{"formula": "CsCl-type LuIr", "xc": "r2SCAN meta-GGA", "reflectance dip wavelength [nm]": 430, "minimum reflectance of the dip [%]": 21}